Computed values

Calculations on Tl4CdHgSi2Se8 in P-42m (on the lattice of Tl4CdHgSi2Te8) with DFT-HSE06 (remark: doubtful) yield a k at 589 nm of 0.166.
Calculations on Ta6AlGa in Amm2 with DFT-PBEsol (remark: doubtful: two programs disagree under PBEsol) yield a k at 589 nm of 3.485 and a k at 193 nm of 2.463.
Calculations on MgSc2HfN4 in P2/m with DFT-PBEsol (remark: doubtful: two programs disagree under PBEsol) yield a k at 589 nm of 1.002.
Calculations on Ag3CuS2 in I41/a (-0.8% biaxial strain in the (001) plane) with DD-r²SCANH (remark: doubtful) yield a k at 589 nm of 0.195.
With DFT-r2SCAN, we obtain for CdPbSeTe in P4/nmm (at 4 GPa) (remark: doubtful: two programs disagree under PBEsol) a k at 589 nm of 2.237.
With rMGGAC, we obtain for palmierite-type Ba3V2O8 a k at 589 nm of 0.000.
With DFT-PBEsol, we obtain for Ca4Al2Ge2AsP in Pm (on the lattice of Sr4Al2Ge2AsP) (remark: doubtful) a k at 589 nm of 2.369.
With DFT-r2SCAN, we obtain for LaSn2TaO6 in Fm-3m (remark: doubtful) a k at 589 nm of 0.197.
With DFT-r2SCAN, we obtain for MgTaCo4Ga2 in P4/mmm (remark: doubtful: two programs disagree under PBEsol) a k at 589 nm of 2.678 and a k at 193 nm of 1.979.
With DFT-PBEsol, we obtain for Au4Hf2Se5S in Pm (remark: doubtful) a k at 589 nm of 1.886.
With DFT-r2SCAN, we obtain for Lu3ScSb4 in Pm-3m (-3% uniaxial strain along [111]) (remark: doubtful) a k at 589 nm of 1.793.
Calculations on Ag2Bi2ZrO4Se2 in I4/mmm (+1.5% biaxial strain in the (001) plane, other dimensions held) with DFT-HSE06 (remark: doubtful) yield a k at 589 nm of 0.291.
Calculations on InAl2N2As in P3m1 with LAK yield a k at 589 nm of 2.361, a refractive index at 193 nm of 1.459 and a k at 193 nm of 1.137.
Calculations on TiW2Mn in P4/nmm with DFT-PBEsol (remark: doubtful: two programs disagree under PBEsol) yield a k at 589 nm of 3.785 and a k at 193 nm of 3.100.
With DFT-r2SCAN, we obtain for TaTi2C in Cmmm (remark: doubtful: two programs disagree under PBEsol) a k at 589 nm of 2.964.
With DFT-PBEsol, we obtain for Mn3Ta5 in P4/mmm (remark: doubtful) a k at 589 nm of 4.405.
With DFT (LDA), we obtain for Y2Zn17 in R-3m (+2.4% biaxial strain in the (0001) plane) (remark: doubtful) a k at 589 nm of 5.224.
With DFT-PBEsol, we obtain for Hf5VC6 in C2/m (remark: doubtful: two programs disagree under PBEsol) a k at 589 nm of 2.404 and a k at 193 nm of 1.963.
With DFT-r2SCAN, we obtain for W4IrPtNi2Al8 in Fmm2 (remark: doubtful: two programs disagree under PBEsol) a k at 589 nm of 3.317.
With DFT-PBEsol, we obtain for InSn2TaO6 in Fm-3m (remark: doubtful) a k at 589 nm of 0.207.
Calculations on Li4CdN2 in C2/m (-2.4% biaxial strain in the (0001) plane) with r²SCAN+D4 (remark: doubtful) yield a k at 589 nm of 0.278.
With TASK, we obtain for In4Al2Sb3As3 in P-4m2 (+2.4% biaxial strain in the (001) plane, other dimensions held) (remark: doubtful) a k at 589 nm of 0.543.
Calculations on TiSe2 in Pbcn (on the lattice of PbSe2) with DFT-r2SCAN (remark: doubtful) yield a k at 589 nm of 1.849.
Calculations on BeMg2Te3 in Cmc21 with DFT-r2SCAN (remark: doubtful: two programs disagree under PBEsol) yield a k at 589 nm of 0.000.